DFT results

| compound | symmetry | system | theory | result |
|---|---|---|---|---|
| CaTaAs2 | R-3m | Ba(Ca), 1 in 7 | HSE12s | density of states within about 0.4 eV of the Fermi level 0.348 states/eV per atom |
| Al6PAs4Sb | Pm | neutral V(Al) (next to 3 As and 1 Sb), 24-atom cell | HSE12 | calculated gap between filled and empty levels 0.000 eV |